Calculated properties

optB86b-vdW gives MoSe2 (3 ML, layer sequence AbA BcB CbC) (sites labeled bottom to top, uppercase for anions and lowercase for cations) (remark: not checked against measurements) a VBM relative to the vacuum level above of -5.249 eV and an E_CBM − E_vac (top side) of -4.217 eV.
rev-vdW-DF2 gives the reaction Mo(PF3)2* → Mo(PF3)* + PF3* on Si-terminated Mo3Si(110) (remark: this method missed its lab check) a forward activation barrier from the adsorbed reactant of 1.13 eV.
HSE06//r2SCAN+rVV10 predicts that α-quartz SiO2(0001) with 9.7 geminal silanols per nm², after adsorbing 5.6 HCl per nm² (1.44 nm² cell) has a VBM position of the slab on the absolute vacuum scale of -8.46 eV and a LUMO level of the slab relative to vacuum of -2.06 eV.
DD-PBE0 on HSE06 geometries gives the C-vacancy pair (CSi–VN) in beta-silicon nitride (charge 0, spin 1/2, on the N site with 3 Si at a mean 1.73 Å, about Cs symmetry, nucleus: Si with 4 N at 1.72 to 1.76 Å, 2.83 Å from the atom with the most spin, mean of 2 alike) (remark: the isotropic part lacks core polarization) a Si-29 contact hyperfine constant of -41.3 MHz and a ²⁹Si anisotropic hyperfine parameter b (with A∥ = a + 2b) of -2.42 MHz.
r2SCAN-D4/SMD//B3LYP-D4 gives the aqueous cleavage of the Si-O bond of Si(CH3)3-OSi(OH)3 (a cluster model of a silylated oxide or low-k film) by water (helped by ethylenediamine) (associative attack at 1 molar etchant, with 3 more water molecules included explicitly) (remark: this method missed its lab check) a ΔG‡ at 25 °C (maximum rise in G from the reactants or any prior minimum) of 91.4 kJ mol⁻¹ and a log10 of the per-bond transition state theory rate in s⁻¹ at 25 °C in 1 M etchant of -3.2.
optB88-vdW//rev-vdW-DF2 gives the reaction Ir(hfac)(CO)2* + O* → Ir(CF3C(O)CC(CF3)O)(CO)2* + OH* on Ir(111) (hfac: hexafluoroacetylacetonate) (remark: this method puts whole depositions too far uphill) a ΔrE for separately adsorbed species of 0.26 eV.
LAK on r2SCAN geometries predicts that a Ga atom (bonded to 4 O at 1.85 to 1.89 Å) (the lower in coupling of 2 such) in a-InGaZnO4 (cooling rate 3 K/ps) (defect-free, melt-quenched sample 5) (remark: such values missed their lab check; a learned potential made the glass) has a C_Q(⁷¹Ga) of -10.1 MHz.
LAK on r2SCAN geometries predicts that an O atom (bonded to 1 In, 1 Ga and 2 Zn; to 1 Ga and 2 Zn without the defect; 2.83 Å from the defect) at an O vacancy (charge +2; the missing O was bonded to 1 In, 1 Ga and 2 Zn; nearest metals Zn at 2.1 Å, Zn at 2.1 Å, In at 2.4 Å, Ga at 2.6 Å and In at 3.0 Å) in a-InGaZnO (In:Ga:Zn = 2:1:3) (remark: such values missed their lab check; a learned potential made the glass) has a C_Q(¹⁷O) of -2.07 MHz.